Computed values

trigonal Zr$_2$PbO$_6$ (#162) | B3LYP | magnetic moment 0.00 μB/atom
hexagonal ZnCu$_6$Ge (#187) | r2SCAN | magnetic moment 0.00 μB/atom
monoclinic V$_6$Sr$_8$O$_{19}$ (#5) | r2SCAN+U | B$_0$ 141 GPa
α-Al$_2$SrO$_4$ | r2SCAN | largest eigenvalue of κ$_{lat}$ (r2SCAN, phonon BTE, T = 300 K) 2.88 W/(m K)